Compound  Space group  Theory  Result
triclinic C₂₈H₂₄CoN₁₈  P1̄, No. 2  r2SCAN+rVV10  electrons per atom (filled shells, Co 3d) 7.2; band centre from the valence band top (filled shells, Co 3d) -1.79 eV; electrons per atom (filled shells, C 2p) 2.6; band centre from the valence band top (filled shells, C 2p) -5.79 eV; electrons per atom (filled shells, N 2p) 3.4; band centre from the valence band top (filled shells, N 2p) -4.92 eV
orthorhombic Zn₂AuMg  Cmcm, No. 63  r2SCAN meta-GGA  electrons per atom (filled shells, Au 5d) 9.8; band centre from the Fermi level (filled shells, Au 5d) -5.39 eV; electrons per atom (filled shells, Zn 3d) 10; band centre from the Fermi level (filled shells, Zn 3d) -7.60 eV
monoclinic Tl₂F₅  C2/c, No. 15  r2SCAN meta-GGA  electrons per atom (filled shells, Tl 6s) 0.9; band centre from the Fermi level (filled shells, Tl 6s) -5.97 eV; electrons per atom (filled shells, Tl 6p) 0.6; band centre from the Fermi level (filled shells, Tl 6p) -5.74 eV; electrons per atom (filled shells, F 2p) 5.5; band centre from the Fermi level (filled shells, F 2p) -5.01 eV
tetragonal Al₂NbTi₅  I4/mmm, No. 139  r2SCAN meta-GGA  electrons per atom (filled shells, Ti 3d) 2.9; band centre from the Fermi level (filled shells, Ti 3d) -1.24 eV; electrons per atom (filled shells, Nb 4d) 4.5; band centre from the Fermi level (filled shells, Nb 4d) -1.38 eV; electrons per atom (filled shells, Al 3p) 2.5; band centre from the Fermi level (filled shells, Al 3p) -2.45 eV